Computed values

| formula | case | functional | remark | absolute IR intensity A per cell (E ∥ surface, both directions summed) [km/mol] |
|---|---|---|---|---|
| a-SiO₂ (4.1 OH/nm²) | band of the antisymmetric Si-O stretch of O bonded to two Si (the lower in wavenumber of 2 such; one mode per cell) at the reacting site after the step O-H* + O-SiMe2(NMe2)* → (O)2SiMe2* + HNMe2 (earlier: SiMe2(NMe2)2 binds at O-H and loses NMe2 as HNMe2), cell area 1.5 nm² | PBEsol | not checked against measurements; one small patch, and a learned potential made the glass; the product may have lower forms; rough, from few k-points | 430 |